{"formula": "Sc2HfCu", "sg": "P4/mmm", "case": "(110) surface, 8.9 Å film", "xc": "WC", "computed band gap [eV]": 0.00}
{"formula": "InAu2Sb", "sg": "R-3m, #166", "xc": "PBEsol+D3(BJ)", "computed band gap [eV]": 0.00}
{"formula": "HfTe2", "sg": "R-3m, #166", "xc": "MS2", "computed band gap [eV]": 0.00}
{"formula": "Mn2Pd3Au6", "sg": "C2/m, #12", "case": "(100)-oriented surface, 8.6 Å film", "xc": "WC", "computed band gap [eV]": 0.00}